r2SCAN+rVV10 gives Sn2PbZnSeTe3 (Amm2) (remark: doubtful: it includes the strain energy of another functional's geometry) a mixing enthalpy with respect to Amm2 Pb3ZnSeTe3 and Amm2 Sn3ZnSeTe3 of -4.617 meV/atom.